Calculated properties

Within SevenNet-l3i5 (machine-learned potential), LaNi₂Mg (R3̄m) is found to have a heat of formation of -0.3 eV/atom. fluorine (I4/m) was studied in HSE06+D3 (remark: doubtful: two programs disagree under rVV10), where its volume per atom equals 18 Å³/atom.